We ran ωB97M-V/SMD//B3LYP-D4 on the splitting of SiH3-Cl at the Si-Cl bond by F⁻ under aqueous conditions (associative pathway, 3 additional explicit waters, etchant concentration 1 mol/L) (remark: this method missed its lab check; rough, as its top isn't a saddle) and found that its in vacuo electronic energy contribution to the free energy of activation at 25 °C is -34.4 kJ/mol, its contribution of implicit solvation to the free energy of activation at 25 °C is 19.2 kJ/mol, its contribution of the zero-point energy change to the free energy of activation at 25 °C is 4.3 kJ/mol, its thermal enthalpy term in the activation free energy at 25 °C is 4.1 kJ/mol and its −TΔS‡ at 25 °C is 36.8 kJ/mol.

We ran HSE06 on r²SCAN geometries on a Ga atom (bonded to 5 O; 2.51 Å from the defect) at interstitial H (charge +1; as a hydroxyl; nearest metals Ga at 2.5 Å, In at 2.8 Å, In at 2.9 Å, In at 3.0 Å and In at 3.0 Å) in InGaZnO4 (amorphous, low density, 4.75 g/cm³) (remark: such values missed their lab check; a learned potential made the glass; includes a lasting rearrangement of the glass) and found that its NQCC C_Q for Ga-71 is -11.4 MHz.

When a perovskite superlattice with SrTiO3 and SrHfO3 layered parallel to the (111) plane (cation planes per layer: 2/2, stress: zero, SG Pc) is calculated with DD-PBE0 on r²SCAN+rVV10 geometries (remark: not checked against measurements), the calculated band gap is 4.37 eV.

We ran LDA on r²SCAN+rVV10 geometries on a free-standing ZrO2 slab (parent phase: monoclinic P21/c, orientation: (011), cation layers: 8) (biaxial strain ε = +3%, bare surfaces) (remark: not checked against measurements) and found that its surface energy γ (mean of both faces, relative to the equally strained crystal) is 1.55 J m⁻², its total energy referenced to the zero-strain bulk monoclinic phase (space group P21/c) is 576.1 meV per cation, its energy of the equally strained parent crystal relative to the unstrained bulk monoclinic (P21/c) phase is 90.6 meV per cation and its magnitude of the vacuum-level offset between the two faces is 0.00 eV.

When the Br2/CoSi2(111) adsorption system, bare substrate with Si-Co-Si trilayer termination (coverage 0.91 per nm², reacted: split into 2 × Br (on Co and Si), 1 Br-Br bond opened) is calculated with RPBE, the d_min(Br_ads-Si_surf) is 2.39 Å.

When 1/6[11-2](111) slip in cadmium(II) telluride [F-43m, cubic] (glide set, 3% normal compression of the slip plane, enthalpy-type fault energy at the fixed normal stress this strain produces) is calculated with r2SCAN (remark: not checked against measurements), the unstable stacking-fault energy, relaxed only along the normal is 582 mJ/m², the fraction of the full slip at which the generalized stacking fault energy peaks, relaxed only along the normal is 0.5, the theoretical shear strength from the maximum slope of the γ-surface slip path, with relaxation only perpendicular to the slip plane is 7.29 GPa and the generalised stacking fault energy at complete slip, with relaxation restricted to the normal direction is 14.9 mJ/m².

When the etch step (*O)2Si(OH)2 + HF(g) + NH3(g) → (*O)SiF(OH)2 + *OH + NH3(g) (HF breaking the Si-O back bond, with NH3 as the proton's relay) on OH-covered SiO2 (0001) surface (α-quartz model) with 9.7 silanediol-type hydroxyls per nm², counted as OH (simulation cell with a 1.44 nm² cross-section parallel to the surface) is calculated with transition-state theory on ωB97M-V//r²SCAN+rVV10 (remark: r2SCAN+rVV10 missed its lab check on barriers; a lower path may exist; the products lie above the transition state), the log10 k_ads→TS (s⁻¹) at 25 °C, adsorbed state as reactant is -12.8, the log10 k_ads→TS (s⁻¹) at 250 °C, adsorbed state as reactant is -2.4 and the log10 k_ads→TS (s⁻¹) at 600 °C, adsorbed state as reactant is 3.1.

We ran transition-state theory on r²SCAN on r²SCAN+rVV10 geometries on one Cl2 molecule in methyl-terminated OSG (SiCOH) with Me/Si ≈ 0.33 (Si30C10O55H30 cell) (remark: not checked against measurements; the glass is a bond-switching model; may hold only below about 10^4 Pa; uncertain by an order of magnitude or more; a real film may be far more permeable; in some cells a lower path may be missing, or the top is approximate, as no saddle converged) and found that its common logarithm of the infinite-dilution permeability in mol m⁻¹ s⁻¹ Pa⁻¹ at T = 25 °C (median of 5 supercells) is -30.4.

We ran r²SCAN-D4//ωB97X-D3(BJ) on the dissociation of CrO2Br2 into CrO2Br and Br in the gas phase (remark: not checked against measurements; the double hybrid and the other functionals disagree) and found that its bond dissociation energy D_0 is 2.86 eV.

We ran r²SCAN ΔSCF on an O atom (neighbours Ga at 1.99 Å (which has 4 O), In at 2.06 Å (5 O), In at 2.18 Å (6 O), In at 2.22 Å (7 O); 2.48 Å from the defect) at interstitial H (charge -1; as H on metal; nearest metals Ga at 1.7 Å, In at 2.0 Å, In at 2.7 Å, Ga at 3.0 Å and In at 3.6 Å) in In-Ga-O in the amorphous phase (In:Ga at. ratio 1:1) (remark: not checked against measurements; a learned potential made the glass; usually not the lowest form at this charge; without the cell's charged background, about 0.2 eV higher per unit of positive charge) and found that its O 1s binding energy relative to the average for oxygen in the defect-free film is -0.27 eV.

We ran ωB97M-V//r²SCAN+rVV10 with a CCSD(T) cluster correction on the reaction Si2H6 → SiH2(SiH3)* + H* (opening one of the surface's Si-Si bonds) on H/Si(110) (1 H on each first-layer Si) (cell footprint 1.25 nm²) (remark: r2SCAN+rVV10 missed its lab check on barriers) and found that its transition-state energy relative to the separated reactants is 2.65 eV.

We ran r2SCAN on lithium metatantalate [R3c, rhombohedral] (LiNbO3-type phase, stretched in the [10-11] direction under uniaxial stress conditions) and found that its transverse strain along [-12-10] at 12.5% tensile strain is -1.7 %.